First-principles data

- Mo-Ir-Au compound Mo6IrAu (Pm-3), under biaxial strain of +3% in the (110) plane: DFT-PBE (remark: doubtful: the k-mesh, or the interpolation on it, may be too coarse) shortest Au–neighbor distance in the first coordination shell 2.816 angstrom
- Cu-Au-Sn compound Cu3Au3Sn2 (P-6m2), (10-10) in-plane biaxial strain of +1.6%, no out-of-plane cell relaxation: DFT-PBEsol (remark: doubtful) shortest Au–neighbor distance in the first coordination shell 2.737 angstrom
- La2PtAuAl6 (Cm): DFT-PBEsol shortest Au–neighbor distance in the first coordination shell 2.492 angstrom, first-shell Au bond distance (max.) 2.560 angstrom
- Pt-Pd-Au-Cd compound PtPdAuCd (P2/m): DFT-PBEsol shortest Au–neighbor distance in the first coordination shell 2.819 angstrom, first-shell Au bond distance (max.) 2.888 angstrom
- Au-Cu-Sn compound Au2CuSn3 (C2/m): DFT-r2SCAN shortest Au–neighbor distance in the first coordination shell 2.611 angstrom, first-shell Au bond distance (max.) 2.956 angstrom
- AuBrPSb (P3m1), 1 GPa: PBE+D3(BJ) (remark: doubtful) shortest Au–neighbor distance in the first coordination shell 2.208 angstrom